* CuSO4 in Pnma: DFT-r2SCAN minimum S–O interatomic distance 1.45 angstrom, minimum Cu–O interatomic distance 1.91 angstrom
* ZnInAsSe in R3m: HSE06 + spin-orbit coupling intrinsic Seebeck coefficient at 600 K with DOS scattering -753 μV K⁻¹, intrinsic Seebeck coefficient at 900 K with DOS scattering -509 μV K⁻¹